Within r²SCAN, Rb2PaOs3O12 in C2, No. 5 is found to have a ⟨V_Bader⟩(Rb) of 29.5 Å3, a ⟨V_Bader⟩(Pa) of 15.7 Å3, a ⟨V_Bader⟩(Os) of 10.2 Å3 and a ⟨V_Bader⟩(O) of 14.6 Å3. Within r²SCAN+rVV10, C13H22SSi2 in P-1, No. 2 is found to have a ⟨V_Bader⟩(Si) of 4.4 Å3, a ⟨V_Bader⟩(C) of 14.4 Å3, a ⟨V_Bader⟩(H) of 7.1 Å3 and a ⟨V_Bader⟩(S) of 26.4 Å3. Ag5TeO4 in C2/m, No. 12 was studied in r²SCAN, where its ⟨V_Bader⟩(Ag) equals 18.0 Å3, its ⟨V_Bader⟩(Te) equals 9.2 Å3 and its ⟨V_Bader⟩(O) equals 12.0 Å3. ZnPuF5 in C2/c, No. 15 was studied in r²SCAN+U, where its ⟨V_Bader⟩(Zn) equals 8.7 Å3, its ⟨V_Bader⟩(Pu) equals 18.7 Å3 and its ⟨V_Bader⟩(F) equals 16.1 Å3.